Calculated properties

## bare Si₀.₅Ge₀.₅(100) slab with surface dimers buckled in a p(2 × 2) pattern, O atom (bonded to H and O) of intact adsorbed H2O2, surface concentration Γ = 0.82 nm⁻²
r²SCAN on r²SCAN+rVV10 geometries results
remark: one random arrangement of the alloy; at best metastable, as a reacted form is lower; less sure, as electrons probably drifted into a level that the hole pulls down
Bader atomic charge q(O) in the core-hole final state, hole charge counted: -0.50 e
Bader electron gain ΔN of the adsorbate in response to core ionization (overestimates the transferred charge): 0.83

## aminated monoclinic HfO2(001), with 3.8 bridging NH2 and 3.8 bridging OH per nm², O atom (in C5HF6O2; bonded to C; accepting an H bond from O) of reacted hexafluoroacetylacetone (enol) (split into C5HF6O2 (on Hf) and H (on O)), coverage 0.95 per nm²
r²SCAN on r²SCAN+rVV10 geometries results
remark: the surface is metastable, as it has a lower form; other products may be lower
ground-state partial charge on O from Bader analysis: -1.18 e
Bader atomic charge q(O) in the core-hole final state, hole charge counted: -0.71 e
Bader electron gain ΔN of the adsorbate in response to core ionization (overestimates the transferred charge): 0.15

## a-InGaZnO₄ (6.9 OH/nm²), surface O atom (bonded to H, and to Zr of the adsorbate; accepting an H bond from O, donating an H bond to O; 1.5 Å below the adsorbate-free surface's top heavy atom) beside the adsorbed product of the step O-H* + O-Zr(NMe2)3* → (O)2Zr(NMe2)2* + HNMe2 (earlier: Zr(NMe2)4 binds at O-H and loses NMe2 as HNMe2), surface concentration Γ = 0.86 nm⁻²
r²SCAN on r²SCAN+rVV10 geometries results
remark: one small patch, and a learned potential made the glass; the surface is metastable, as it has a lower form; the product may have lower forms
ground-state partial charge on O from Bader analysis: -1.39 e
Bader atomic charge q(O) in the core-hole final state, hole charge counted: -0.88 e

## A-type La₂O₃, Ge_{La}–Hf_{La} pair, charge +2, atom: O with 1 Ge at 1.81 Å, 1 Hf at 2.17 Å and 2 La at 2.56 to 2.57 Å, 1.8 Å from the defect
DFT (r2SCAN) results
ground-state q_Bader(O): -1.38 e
shift in the QTAIM atomic charge of O from its value in the defect-free crystal: -0.01 e

## β-Ga2O3 (C2/m), N on O's site next to Zr on Ga's site, charge 0, on the O site with 4 Ga at 1.87 to 2.07 Å and the Ga site with 6 O at 1.94 to 2.07 Å
DFT (r2SCAN) results
Bader charge of one O atom 2.2 Å from the defect center: -1.31 e
Bader charge of one O atom 2.3 Å from the defect center: -1.34 e
Bader charge of one Ga atom 2.3 Å from the defect center: 1.95 e
Bader charge of one O atom 2.4 Å from the defect center: -1.32 e
Bader charge of one Ga atom 2.4 Å from the defect center: 1.94 e
Bader charge of one O atom 2.5 Å from the defect center: -1.34 e

## HfSiO4 (I41/amd), F on O's site next to a vacancy of O, charge +3
DFT (r2SCAN) results
Bader charge of one O atom 3.9 Å from the defect center: -1.49 e
Bader charge of one O atom 4.0 Å from the defect center: -1.47 e
Bader charge of one Hf atom 4.8 Å from the defect center: 2.71 e